Within LAK ΔSCF on r2SCAN geometries, a Ga atom (neighbours O at 1.82, 1.82 and 1.84 Å; H at 1.61 Å; nearest metal Ga at 2.85 Å; 1.61 Å from the defect) at an O vacancy holding one H (charge +1; as H on metal; the missing O was bonded to 1 In and 2 Ga; nearest metals Ga at 1.8 Å, Ga at 2.2 Å, In at 2.3 Å, In at 3.2 Å and Ga at 3.2 Å) in amorphous In-Ga-O with In:Ga = 3:1 (remark: not checked against measurements; a learned potential made the glass; without the cell's charged background, about 0.2 eV higher per unit of positive charge) is found to have a core-electron binding energy shift ΔCEBE of Ga 2p from the Ga mean in the defect-free film of 0.48 eV. A Ga atom (neighbours O at 1.87, 1.90, 1.94 and 2.04 Å; H at 1.70 Å; nearest metal Ga at 3.04 Å; 1.7 Å from the defect) at an O vacancy holding two H (charge 0; as two H on metals; the missing O was bonded to 2 In and 2 Ga; nearest metals Ga at 1.8 Å, In at 2.1 Å, Ga at 2.4 Å, In at 2.5 Å and In at 3.6 Å) in amorphous InGaZnO4 cooled from the melt at 270 K/ps was studied in r2SCAN ΔSCF (remark: not checked against measurements; a learned potential made the glass), where its core-electron binding energy shift ΔCEBE of Ga 2p from the Ga mean in the defect-free film equals 0.24 eV.